Computed values

compound; case; functional; remark; harmonic O–H bond-stretching wavenumber [cm⁻¹]; O–H distance [angstrom]; H Bader charge [e]
interstitial H in amorphous InGaZnO4; charge +1, as a hydroxyl whose O is bonded to Zn at 1.94 Å, Ga at 1.96 Å, In at 2.31 Å, with the next O 1.49 Å from H; r2SCAN; "a learned potential made the glass; this method's wavenumbers just missed their lab check"; 2691; 1.016; 0.63